Simulation summary

With r2SCAN, we obtain for AlCo6Ta6 in R-3m a shear modulus of 111 GPa and a Young's modulus of 280 GPa.

With r2SCAN, we obtain for InNiPd6 in Fm-3m a shear modulus of 47 GPa and a Young's modulus of 129 GPa.

With r2SCAN+U, we obtain for Li3Mg2Mo3O8 in I213 a shear modulus of 82 GPa and a Young's modulus of 205 GPa.

With r2SCAN, we obtain for V5Mn4Al2Si in P-3m1 a shear modulus of 103 GPa and a Young's modulus of 237 GPa.

With r2SCAN+U, we obtain for LaO6RaV2 in P4/nmm a shear modulus of 100 GPa and a Young's modulus of 251 GPa.

With r2SCAN+rVV10, we obtain for MgHgZn2Te4 in I-4 a shear modulus of 18 GPa and a Young's modulus of 48 GPa.

With r2SCAN, we obtain for AlMn2Ru2 in I4/mmm a shear modulus of 93 GPa and a Young's modulus of 233 GPa.

Calculations on Ni2VGe in P63/mmc with PBEsol yield a shear modulus of 80 GPa and a Young's modulus of 212 GPa.

With r2SCAN, we obtain for Ba2BiGaO6 in Fm-3m a shear modulus of 81 GPa and a Young's modulus of 203 GPa.

Calculations on B2N2Nb5 in Cmmm with r2SCAN yield a shear modulus of 119.4 GPa and a Young's modulus of 313 GPa.

With r2SCAN, we obtain for ThNi5 in P6/mmm a shear modulus of 71 GPa and a Young's modulus of 187 GPa.

With r2SCAN, we obtain for FeNZr2 in P21/m a shear modulus of 48 GPa and a Young's modulus of 130 GPa.

Calculations on zinc blende AgI with r2SCAN yield a shear modulus of 5 GPa and a Young's modulus of 14 GPa. Measurements on AgI (β, P63mc) find a shear modulus of 4.4 GPa and a Young's modulus of 12 GPa.

Calculations on Al5Be20Mn3Ni2 in I-4m2 with r2SCAN yield a shear modulus of 145.9 GPa and a Young's modulus of 320 GPa.

With r2SCAN+rVV10, we obtain for CrKSb in P4/nmm a shear modulus of 14 GPa and a Young's modulus of 35 GPa.

With r2SCAN+U, we obtain for Cs2F5Mn in P4/mmm a shear modulus of 13 GPa and a Young's modulus of 33 GPa.

With r2SCAN+rVV10, we obtain for NaO8V3 in P21/m a shear modulus of 39 GPa and a Young's modulus of 96 GPa.

Calculations on FeRuY2 in I4/mmm with r2SCAN yield a shear modulus of 44 GPa and a Young's modulus of 113 GPa.

Calculations on Be2F4Li3O4P in I-4 with r2SCAN yield a shear modulus of 31 GPa and a Young's modulus of 79 GPa.

With r2SCAN+U, we obtain for Mn3O4Zn in P-43m a shear modulus of 29 GPa and a Young's modulus of 80 GPa.

Calculations on As2LaLiSr in P63mc with r2SCAN+rVV10 yield a shear modulus of 37 GPa and a Young's modulus of 90 GPa.

Calculations on Cs2TlGaO4 in I-4 with r2SCAN yield a shear modulus of 20 GPa and a Young's modulus of 53 GPa.

Calculations on C2HfZr3 in P-3m1 with r2SCAN yield a shear modulus of 53 GPa and a Young's modulus of 139 GPa.

Calculations on Mn4NbW in F-43m with r2SCAN yield a shear modulus of 88 GPa and a Young's modulus of 211 GPa.